compound, symmetry, case, method, energy of substitution [eV]
KRhTe2, "R-3m, no. 166", "Mn_Rh defect, 1-in-7 replacement", r²SCAN+rVV10, 0.10
AgCrTiS4, "P2/m, no. 10", "Cd_Cr defect, 1-in-4 replacement", PBEsol, 2.01